Crystal & Space group & System & Theory & Result \\
\hline
BaGaIn & #12 & - & DFT (r2SCAN) & total solar absorptance of a smooth, flat surface 43 %; negative of the ratio of the real to the imaginary part of the permittivity at 532 nm 0.09; 532 nm reflectivity 59 %; luminous transmittance in daylight (10 nm film) 16 %; reflectance difference between polarizations at 532 nm 3 points \\
Ba2PbWO6 & C2/m & - & hybrid DFT (HSE06) & calculated energy gap 3.01 eV \\
Mn3GaN & Pm-3m & - & DFT (r2SCAN) & enthalpy of formation -0.41 eV atom⁻¹ \\
Al$_{2}$B$_{6}$Hf & #191 & wavelength: 555, thickness: 10 & DFT (PBEsol) & lowest of the three principal plasma energies 5.47 eV; intermediate-to-maximum principal plasma frequency ratio 1; 555 nm reflectivity 46 %; negative of the ratio of the real to the imaginary part of the permittivity at 555 nm 0.16; CIE L* 73; a* (redness/greenness) 11 \\